First-principles data

Al₄Sb₂AsP [No. 111] by PET-OMat-S+D3(BJ) (machine-learned potential) -> ΔEf -0.23 eV per atom